Simulation summary

At the DFT-PBEsol level, Ag1 Cu3 O2 (space group R-3m, #166) (under 8 GPa pressure) shows a V/N of 12.8 Å^3/atom.

According to DFT-PBE, In2NAs (space group Pmn21) (remark: without LO-TO splitting) has a highest optical phonon frequency at Γ of 454 1/cm.

According to DFT (LDA), Cd5 Hg1 Se2 Te4 (space group P3m1, #156) has an E_f of -0.35 eV per atom.

According to DFT-PBEsol, Ba2 O6 Sn1 Zr1 (space group P4/mmm, #123) (uniaxial [001] strain of -1.5%) (remark: doubtful) has a mh* (harmonic average over directions) of 1.168 m_0.

According to DFT-PBE, Ba1 O9 Pb2 Sn3 (space group P4/mmm, #123) ((001) biaxial strain, ε = +1%) has an electron band mass of 0.19 m_0.

At the DFT-PBE level, LaTaO4 (space group P2/c) (on the lattice of YTaO4) shows a mean nearest-neighbour (NN) spacing of 1.971 Å and an avg. NN distance at the La site (8 neighbors) of 2.412 Å.

According to optB86b-vdW, ordered Hf0.25Zr0.75S2 (space group I-42m, #121) (remark: doubtful: it includes the strain energy of another functional's geometry) has an E_f of -1.53 eV per atom.

According to DFT-PBE, In2GaAlSe6 (space group Cm) has a V/N of 25.3 Å^3/atom.

According to DFT-HSE06, Cd1 O4 Sn3 (space group P4mm, #99) has a computed electronic band gap of 1.14 eV.

According to MACE-MPA-0 (machine-learned potential), Ba1 Br2 Fe2 P2 (space group C2/m, #12) (remark: without LO-TO splitting) has a highest optical phonon frequency at Γ of 392 1/cm.

At the DFT-PBE level, C1 O1 Ti2 (space group R-3m, #166) ((11-20) biaxial strain, ε = +1%) shows an electronic density of states near the Fermi level (within about 0.2 eV) of 0.442 states/eV per atom, a strain energy Es of 2.957 meV atom⁻¹ and an average in-plane stress (tensile positive) of 4.428 GPa.

According to DFT (LDA), stannite-type Cu2ZnGeTe4 (uniaxial [001] strain of +3%) (remark: without LO-TO splitting) has a highest optical phonon frequency at Γ of 222 1/cm.

According to LDA (VWN), B2 Mg1 O6 Ti1 (space group R-3, #148) has a computed electronic band gap of 2.93 eV.

At the DFT-PBE level, Al1 Cu1 Pt2 (space group P4/mmm, #123) ((100) biaxial strain, ε = +1%) shows a V/N of 14.2 Å^3/atom.

According to DFT (LDA), Mn1 Pd2 Sb1 (space group Fm-3m, #225) (constrained to the MnCo2Sb lattice) has a net magnetization of 0.92 μB/atom. Measurements on unstrained Mn1 Pd2 Sb1 (L2_1 Heusler, Fm-3m) find a saturation moment per atom of 1.1 μB.

According to SevenNet-0 (machine-learned potential), MgLiBi (space group F-43m) has an E_f of -0.24 eV per atom.

According to optB88-vdW, ordered W0.5Mo0.5SeTe (space group P-6m2, #187) (uniaxial [1-100] strain of +2.25%) has a lowest zone-centre optic mode frequency (negative when imaginary) of 19.60 1/cm.

At the DFT-PBEsol level, wurtzite AlSb (space group P6_3mc, #186) shows a computed electronic band gap of 0.98 eV. Experimentally, AlSb (F-43m) has a band gap of 1.6 eV (300 K).

According to rev-vdW-DF2, Ge1 Sb1 Sc1 Te4 (space group R3m, #160) (remark: doubtful) has an electronic density of states near the Fermi level (within about 0.2 eV) of 0.075 states/eV per atom.

According to DFT-HSE06, O2 Ti1 (space group Fd-3m, #227) (under 4.5 GPa pressure) has a computed electronic band gap of 4.85 eV. In experiments on O2 Ti1 (TiO2(B)), the band gap is 3.0 eV (n-type).

At the rev-vdW-DF2 level, Mo1 O3 (space group Cmcm, #63) ((010) biaxial strain, ε = +2%) shows a length of lattice vector a of 3.843 Å, a lattice constant b of 14.06 Å, a c-axis length of 3.823 Å, a density of 4.630 g/cm³, a mean nearest-neighbour (NN) spacing of 1.816 Å and a shortest center-to-vertex distance in the Mo coordination polyhedron of 1.679 Å. Experiment gives unstrained Mo1 O3 (orthorhombic, Pnma) a density of 4.69 g/cm³.

At the DFT-HSE06 level, O6 Sn1 Sr2 Ti1 (space group Fm-3m, #225) shows a computed electronic band gap of 4.81 eV.

At the BLYP level, Rb3As5O9 (space group P31m) (on the lattice of Cs3As5O9) shows a computed electronic band gap of 3.12 eV.

At the DFT-PBEsol level, Ni1 Ru5 (space group P-6m2, #187) shows an electronic density of states near the Fermi level (within about 0.2 eV) of 0.954 states/eV per atom.

At the DFT-PBEsol level, Co3 Ta1 Zr2 (space group Cm, #8) shows a density of 9.799 g/cm³, a mean nearest-neighbour (NN) spacing of 2.426 Å, a length of lattice vector a of 10.22 Å, a lattice constant b of 4.010 Å, a c-axis length of 8.963 Å and a β angle of the conventional unit cell of 94.63 deg.

According to DFT-r2SCAN, As2 Ga2 In1 Sb1 (space group Imm2, #44) ((001) biaxial strain, ε = +2%) has a V/N of 27.1 Å^3/atom.

At the SevenNet-0+D3(BJ) (machine-learned potential) level, InGaSe2 (space group R3m) (remark: without LO-TO splitting) shows a highest optical phonon frequency at Γ of 254 1/cm.

According to DFT-PBEsol, Cd1 In2 O6 Si1 (space group P-6m2, #187) (remark: doubtful: it includes the strain energy of another functional's geometry) has an E_f of -1.59 eV per atom.

According to GW (G0W0 from LDA), tetragonal perovskite KNbO3 ((001) plane strained biaxially by -2.4%, remaining dimensions unchanged) has a computed electronic band gap of 3.16 eV.

According to RPBE, Co3 Nb1 (space group Pm-3m, #221) (constrained to the NbRu3 lattice) has a net magnetization of 0.46 μB/atom. Measurements on unstrained Co3 Nb1 (C15, Fd-3m) find a saturation moment per atom of 0.128 μB.

At the PBE+D3(BJ) level, Mo3 Nb1 S7 Se1 (space group P3m1, #156) ((0001) plane strained biaxially by +1%, remaining dimensions unchanged) (remark: doubtful) shows an electronic density of states near the Fermi level (within about 0.4 eV) of 0.191 states/eV per atom.

At the DFT-PBEsol level, Al1 As2 Ga2 Sb1 (space group P3m1, #156) shows a Hill shear modulus of 33.47 GPa, an E_VRH of 84.86 GPa, a C11 of 107.3 GPa, a C12 of 40.17 GPa, a C13 of 31.71 GPa and a C33 of 127.1 GPa.